crystal	space group	functional	result
monoclinic Al₉Mn₃Sr	No. 12	DFT (r2SCAN)	mean net atomic charge of Sr from Bader analysis 1.24 e; mean net atomic charge of Mn from Bader analysis -0.84 e; mean net atomic charge of Al from Bader analysis 0.14 e
rhombohedral UH₂Cl₂	No. 166	r2SCAN+rVV10	mean net atomic charge of U from Bader analysis 2.16 e; mean net atomic charge of H from Bader analysis -0.48 e; mean net atomic charge of Cl from Bader analysis -0.60 e
tetragonal CoHfBN	No. 129	DFT (r2SCAN)	mean net atomic charge of Hf from Bader analysis 2.14 e; mean net atomic charge of Co from Bader analysis -0.28 e; mean net atomic charge of B from Bader analysis 0.20 e; mean net atomic charge of N from Bader analysis -2.06 e
hexagonal InTa₂C	No. 194	DFT (r2SCAN)	mean net atomic charge of Ta from Bader analysis 1.26 e; mean net atomic charge of In from Bader analysis -0.49 e; mean net atomic charge of C from Bader analysis -2.03 e
tetragonal Pt₃IrCa₂Si₄	No. 115	DFT (r2SCAN)	mean net atomic charge of Ca from Bader analysis 1.42 e; mean net atomic charge of Ir from Bader analysis -1.29 e; mean net atomic charge of Pt from Bader analysis -1.82 e; mean net atomic charge of Si from Bader analysis 0.98 e
tetragonal MgC₂	No. 136	DFT (r2SCAN)	mean net atomic charge of Mg from Bader analysis 1.73 e; mean net atomic charge of C from Bader analysis -0.87 e
tetragonal Al₃Ru₄Mo	No. 123	DFT (r2SCAN)	mean net atomic charge of Mo from Bader analysis 0.88 e; mean net atomic charge of Ru from Bader analysis -1.74 e; mean net atomic charge of Al from Bader analysis 2.03 e
monoclinic Ag₄OF₃	No. 12	DFT (r2SCAN)	mean net atomic charge of Ag from Bader analysis 0.79 e; mean net atomic charge of O from Bader analysis -0.95 e; mean net atomic charge of F from Bader analysis -0.74 e
orthorhombic InIrCa₃	No. 69	DFT (r2SCAN)	mean net atomic charge of Ca from Bader analysis 1.26 e; mean net atomic charge of Ir from Bader analysis -2.21 e; mean net atomic charge of In from Bader analysis -1.59 e
Rb3Ce(AsO4)2	P-3m1	r2SCAN+U	mean net atomic charge of Rb from Bader analysis 0.87 e; mean net atomic charge of Ce from Bader analysis 2.23 e; mean net atomic charge of As from Bader analysis 2.79 e; mean net atomic charge of O from Bader analysis -1.30 e
cubic Rh₂As	No. 225	DFT (r2SCAN)	mean net atomic charge of Rh from Bader analysis -0.11 e; mean net atomic charge of As from Bader analysis 0.22 e
cubic Ni₃Ge	No. 225	DFT (r2SCAN)	mean net atomic charge of Ni from Bader analysis -0.05 e; mean net atomic charge of Ge from Bader analysis 0.16 e
orthorhombic Rh₅BaP₂	No. 71	DFT (r2SCAN)	mean net atomic charge of Ba from Bader analysis 1.24 e; mean net atomic charge of Rh from Bader analysis -0.21 e; mean net atomic charge of P from Bader analysis -0.10 e
tetragonal Mo₂YLaO₈	No. 82	r2SCAN+U	mean net atomic charge of La from Bader analysis 2.24 e; mean net atomic charge of Y from Bader analysis 2.32 e; mean net atomic charge of Mo from Bader analysis 2.55 e; mean net atomic charge of O from Bader analysis -1.21 e
monoclinic VIrTe₄	No. 8	r2SCAN+rVV10	mean net atomic charge of Ir from Bader analysis -0.46 e; mean net atomic charge of V from Bader analysis 1.13 e; mean net atomic charge of Te from Bader analysis -0.17 e
monoclinic RhLi₃O₄	No. 12	DFT (r2SCAN)	mean net atomic charge of Li from Bader analysis 0.90 e; mean net atomic charge of Rh from Bader analysis 1.77 e; mean net atomic charge of O from Bader analysis -1.12 e
tetragonal Ga₅AgY	No. 123	DFT (r2SCAN)	mean net atomic charge of Y from Bader analysis 1.53 e; mean net atomic charge of Ag from Bader analysis -0.58 e; mean net atomic charge of Ga from Bader analysis -0.19 e
triclinic Ba₂Cu₇As₆O₂₄	No. 2	r2SCAN+U	mean net atomic charge of Ba from Bader analysis 1.69 e; mean net atomic charge of Cu from Bader analysis 1.28 e; mean net atomic charge of As from Bader analysis 2.82 e; mean net atomic charge of O from Bader analysis -1.22 e
triclinic RbH₃As₄O₁₂	No. 1	DFT (r2SCAN)	mean net atomic charge of Rb from Bader analysis 0.92 e; mean net atomic charge of H from Bader analysis 0.65 e; mean net atomic charge of As from Bader analysis 2.87 e; mean net atomic charge of O from Bader analysis -1.20 e
rhombohedral Zn₂Mg₁₅Y₂	No. 166	DFT (r2SCAN)	mean net atomic charge of Y from Bader analysis 1.36 e; mean net atomic charge of Mg from Bader analysis 0.97 e; mean net atomic charge of Zn from Bader analysis -1.43 e
V2Rh3In	P4/mmm	DFT (r2SCAN)	mean net atomic charge of V from Bader analysis 1.16 e; mean net atomic charge of Rh from Bader analysis -0.94 e; mean net atomic charge of In from Bader analysis 0.50 e
tetragonal ZnFeZr₆	No. 139	DFT (r2SCAN)	mean net atomic charge of Zr from Bader analysis 0.41 e; mean net atomic charge of Fe from Bader analysis -1.29 e; mean net atomic charge of Zn from Bader analysis -1.18 e
TlAcTiS4	P21/m	r2SCAN+rVV10	mean net atomic charge of Tl from Bader analysis 0.68 e; mean net atomic charge of Ac from Bader analysis 2.09 e; mean net atomic charge of Ti from Bader analysis 1.76 e; mean net atomic charge of S from Bader analysis -1.13 e
orthorhombic WSc₃B₇	No. 63	DFT (r2SCAN)	mean net atomic charge of Sc from Bader analysis 1.60 e; mean net atomic charge of W from Bader analysis 0.85 e; mean net atomic charge of B from Bader analysis -0.81 e
trigonal PtFeSrO₆	No. 149	DFT (r2SCAN)	mean net atomic charge of Sr from Bader analysis 1.71 e; mean net atomic charge of Fe from Bader analysis 1.95 e; mean net atomic charge of Pt from Bader analysis 1.84 e; mean net atomic charge of O from Bader analysis -0.92 e
Hf2Rh2Au	P4/mbm	DFT (r2SCAN)	mean net atomic charge of Hf from Bader analysis 1.73 e; mean net atomic charge of Rh from Bader analysis -1.34 e; mean net atomic charge of Au from Bader analysis -0.78 e
monoclinic TlCeO₅P	No. 15	DFT (r2SCAN)	mean net atomic charge of Tl from Bader analysis 0.80 e; mean net atomic charge of Ce from Bader analysis 2.47 e; mean net atomic charge of P from Bader analysis 3.86 e; mean net atomic charge of O from Bader analysis -1.43 e
Mg3PdZn2	P4/mmm	DFT (r2SCAN)	mean net atomic charge of Mg from Bader analysis 1.56 e; mean net atomic charge of Pd from Bader analysis -1.86 e; mean net atomic charge of Zn from Bader analysis -1.41 e
TiPd2Zn	I4/mmm	DFT (r2SCAN)	mean net atomic charge of Ti from Bader analysis 1.49 e; mean net atomic charge of Pd from Bader analysis -0.81 e; mean net atomic charge of Zn from Bader analysis 0.13 e
monoclinic VZnF₆	No. 12	r2SCAN+U	mean net atomic charge of Zn from Bader analysis 1.59 e; mean net atomic charge of V from Bader analysis 2.47 e; mean net atomic charge of F from Bader analysis -0.68 e
orthorhombic Au₂La₂Ge₃	No. 63	DFT (r2SCAN)	mean net atomic charge of La from Bader analysis 1.51 e; mean net atomic charge of Au from Bader analysis -0.72 e; mean net atomic charge of Ge from Bader analysis -0.53 e
orthorhombic AuLiS	No. 70	DFT (r2SCAN)	mean net atomic charge of Li from Bader analysis 0.90 e; mean net atomic charge of Au from Bader analysis 0.04 e; mean net atomic charge of S from Bader analysis -0.94 e